First-principles data

| Compound | Space group | System | Method | Remark | Result |
|---|---|---|---|---|---|
| Ca3Gd9Al13Si7O44N4 | #5 | - | HSE | - | calculated least direct gap 4.47 eV |
| Y2FeIr5B2 | #127 | - | r²SCAN | - | shear modulus 98 GPa; Young's modulus 255 GPa |
| V2O3(SO4)2 | C2 | - | HSE | - | calculated least direct gap 2.54 eV |
| DyRuB2 | #62 | - | GGA-PBEsol | - | density 9.78 g/cm³; energy above competing phases -29 meV/atom; states at Fermi level 0.65 per eV per atom |
| Hf4Ta4C7 | #160 | without spin polarization | r²SCAN | - | formation energy -0.89 eV/atom |
| MnFeAs | #189 | - | r²SCAN | - | bulk modulus 85 GPa |
| B35 CoSn(10-10) surface | - | - | r²SCAN | - | work function 4.35 eV |
| IrB2H | #13 | - | r²SCAN | - | bulk modulus 53 GPa |
| Zn4PSeSCl | #82 | - | HSE | - | calculated least direct gap 2.67 eV; density 4.14 g/cm³ |
| ordered In0.75Ga0.25N | #31 | - | r²SCAN | - | shear modulus 67 GPa; Young's modulus 176 GPa |
| Rb5Ba3WSb3O16 | P1 | neutral O vacancy, O-rich | r²SCAN | - | formation energy 2.18 eV |
| Na16Lu8Bi8HTe32 | #12 | without spin polarization | r2SCAN+rVV10 | - | density 6.25 g/cm³; cohesive energy 3.44 eV/atom; states at Fermi level 0.161 per eV per atom |
| Nb2S3(10-10) surface | #182 | - | r²SCAN | - | surface energy 1.51 J/m2 |
| In2AlN3 | #36 | - | r²SCAN | no self-trapped carrier was found | hole self-trapping energy 0.00 eV |
| ordered LiMg0.5Zn0.5Sb | #115 | - | r2SCAN+rVV10 | - | magnetic moment 0.00 μB/atom |
| ThCoNiH2 | #194 | - | r²SCAN | - | shear modulus 27 GPa; Young's modulus 76 GPa |
| ordered ZnTe0.75Se0.25 | #215 | - | HSE | - | calculated band gap 2.08 eV |
| RbScO2 | R-3m | - | r²SCAN | - | mean surface energy of the equilibrium shape 0.48 J/m²; share of the equilibrium shape on its main form of face 85 %; flatness of the equilibrium shape 1; elongation of the equilibrium shape 1.12; sphericity of the equilibrium shape 0.85; formation energy of a 5 nm particle -2.870 eV per atom |
| LiCuAl2S4 | #31 | - | r²SCAN | - | formation energy -1.21 eV/atom |
| Mg3AsN | #62 | neutral nitrogen vacancy (VN), N-rich chemical potentials | r²SCAN | - | formation energy 4.33 eV |
| Cd7P2O4S6F4 | #81 | - | r2SCAN+rVV10 | - | formation energy -1.56 eV/atom |
| NaRuO3 | #163 | - | HSE | - | calculated least direct gap 2.27 eV |
| Ag2ZnSiSe4 | #23 | - | r2SCAN+rVV10 | - | density 5.70 g/cm³; energy above competing phases 31 meV/atom; cohesive energy 3.38 eV/atom |
| Ga7Te10 | #155 | - | r2SCAN+rVV10 | - | bulk modulus 25 GPa |
| NiBe7Zn4 | #166 | - | r²SCAN | - | density 5.33 g/cm³; energy above competing phases 32 meV/atom; cohesive energy 3.19 eV/atom; states at Fermi level 0.15 per eV per atom |
| sodalite-type Ca4Al6O13(211) surface | - | - | r²SCAN | - | surface energy 1.45 J/m2 |
| IrCu2Zn(0001) surface | #160 | slab: large | the study of adsorption in BEEF-vdW (on RPBE's structures) | - | spread of the adsorption energy of O over BEEF-vdW's ensemble 0.25 eV; spread of the adsorption energy of CO over BEEF-vdW's ensemble 0.12 eV; spread of the adsorption energy of O less that of CO over BEEF-vdW's ensemble 0.25 eV |
| Li2HfN2 | #164 | neutral nitrogen vacancy (VN), N-rich chemical potentials | r²SCAN | - | formation energy 4.79 eV |
| Ca3LaSb3 | #148 | - | r2SCAN+rVV10 | - | volume 35.2 Å³/atom |
| ordered GeSe0.75S0.25 | #186 | - | r2SCAN+rVV10 | - | density 5.02 g/cm³; energy above competing phases 9 meV/atom; cohesive energy 3.68 eV/atom |
| La4CuAu2As8 | #5 | - | r²SCAN | - | shear modulus 33 GPa; Young's modulus 86 GPa |
| Sc4Zr9S24 | #164 | - | r2SCAN+rVV10 | - | density 3.51 g/cm³; energy above competing phases 32 meV/atom; cohesive energy 5.78 eV/atom |